{"compound": "dried amorphous SiO2 surface with strained, exposed Si and a free OH density of 1.4 nm⁻²", "system": "Cl atom (in Cl4MoO; bonded to Mo; accepting an H bond from O; one of 4 alike) of reacted MoOCl4 (inserted into a surface Si-O bond), surface coverage 0.69 nm⁻²", "method": "r²SCAN on r²SCAN+rVV10 geometries", "remark": "one small patch, and a learned potential made the glass; the surface is metastable, as it has a lower form; other products may be lower", "initial-state Bader charge of Cl (no core hole) [e]": -0.48, "Bader charge of Cl with the core hole (hole charge included) [e]": 0.08, "Bader electron gain ΔN of the adsorbate in response to core ionization (overestimates the transferred charge)": 0.17, "full span of initial-state Cl 2p3/2 XPS shifts within the set of like atoms (highest − lowest) [eV]": 0.46}
{"compound": "hydroxylated α-Al2O3(0001) surface with 15.3 bridging OH groups per nm²", "system": "Cl atom (in AlCl2; bonded to Al; accepting an H bond from O; one of 2 alike) of the adsorbed product of the step O-H* + AlCl3 → O-AlCl2* + HCl, surface coverage 0.73 nm⁻²", "method": "r²SCAN on r²SCAN+rVV10 geometries", "remark": "the product may have lower forms", "initial-state Bader charge of Cl (no core hole) [e]": -0.81, "Bader charge of Cl with the core hole (hole charge included) [e]": 0.01, "Bader electron gain ΔN of the adsorbate in response to core ionization (overestimates the transferred charge)": 0.15, "full span of initial-state Cl 2p3/2 XPS shifts within the set of like atoms (highest − lowest) [eV]": 0.13}